According to transition-state theory on rev-vdW-DF2//r²SCAN+rVV10, the reaction [C11H19O2]* + Hf(NMe2)4 → NMe2* + [C11H19O2]Hf(NMe2)3* (Hf(NMe2)4 = tetrakis(dimethylamido)hafnium) at a full inhibitor layer of 2,2,6,6-tetramethyl-3,5-heptanedione (enol) (bound by Hthd + OH* → C11H19O2* + H2O; 1.4 per nm²), less one molecule per cell, on amorphous SiO₂ with 4.1 OH/nm² (1.45 nm² surface unit cell, gas-phase pressure of 10 Pa) (remark: not checked against measurements; from a constrained structure, not a true saddle; one patch of a glass that a learned potential made; the slab has a lower form; with estimated vibrations) has a lg(k/s⁻¹) for the reaction starting from the adsorbed state, 250 °C of -7.3.